| crystal | space group | case | functional | remark | energy relative to the Pm order with 100% unlike pairs [meV/atom] |
|---|---|---|---|---|---|
| InGaTeS | Pm | Pm order with 0% unlike pairs | PET-OMat-S (machine-learned potential) | doubtful: it includes the strain energy of another functional's geometry | 6.268 |